## the reaction WO2Cl2(g) + 3/2 Si2H6(g) → W(s) + SiCl2(g) + 2 SiO(g) + 9/2 H2(g)
ωB97M(2) with measured sublimation enthalpies results
remark: the same calculation in ωB97M-V missed its lab check
reaction enthalpy at 298 K: 2.90 eV

## reaction Mo((CH3)3CN)2(N(CH3)2)2(g) + Si2H6(g) → MoSi2(s) + 2 (CH3)3CNH2(g) + 2 CH3NCH2(g) + 2 H2(g)
ωB97M-V with measured sublimation enthalpies and rev-vdW-DF2's formation energy of the solid results
remark: this method missed its lab check
reaction enthalpy at 298 K: -2.69 eV

## reaction 1/2 [RhCl(CO)2]2(g) + 1/2 H2O2(g) → Rh(s) + 2 CO(g) + 1/2 O2(g) + HCl(g)
ωB97M(2) with measured sublimation enthalpies results
remark: the same calculation in ωB97M-V missed its lab check
reaction enthalpy at 298 K: 1.81 eV

## deposition of Ni(s) from NiCl2(g) and 2/3 NH3(g), releasing 1/3 N2(g) and 2 HCl(g)
ωB97M-V with measured sublimation enthalpies results
remark: this method missed its lab check
reaction enthalpy at 298 K: -0.86 eV